Task: estimate the r2SCAN+rVV10//rev-vdW-DF2 result for CNH adsorbed on the Co/Si termination of CoSi₂(110) (remark: the same calculation in rev-vdW-DF2 missed its lab check).
Answer: formation energy taking CH₄(g), NH₃(g) and H₂(g) as reference states 2.26 eV

Q: What does optB88-vdW//rev-vdW-DF2 give for AlCp adsorbed on Al/Ni-terminated NiAl(110) (remark: the same calculation in rev-vdW-DF2 missed its lab check)?
A: The formation energy (against AlCp(g)) is -2.29 eV and the E_f [reference phases: Al(s), CH₄(g), H₂(g)] is 4.29 eV.

Task: estimate the r2SCAN+rVV10//rev-vdW-DF2 result for CHCHCH(ads) on Si-terminated WSi₂(112), tetragonal phase (remark: the same calculation in rev-vdW-DF2 missed its lab check).
Answer: formation energy w.r.t. CH₄(g) + H₂(g) 3.33 eV

Task: estimate the HSE06 (relaxed in HSE06) result for F on O's site in amorphous In-Ga oxide (In:Ga = 2:1) (at an O site originally bonded to In at 2.16 Å, In at 2.17 Å, In at 2.25 Å, In at 2.30 Å, Fermi level at the conduction band minimum, against ½F2 and ½O2) (remark: a learned potential made the glass; not checked against measurements; one site in one model; may include the glass's own relaxation).
Answer: formation energy in charge state +1 -1.24 eV